Cu [Fm-3m] (in tension along [111], other stresses relaxed) was studied in r2SCAN meta-GGA (remark: past the first instability in r2SCAN), where its length of the most stretched Cu–Cu bond at 22.5% tensile strain equals 2.896 Å, its length of the most stretched Cu–Cu bond at 25% tensile strain equals 2.940 Å and its length of the most stretched Cu–Cu bond at 27.5% tensile strain equals 2.985 Å.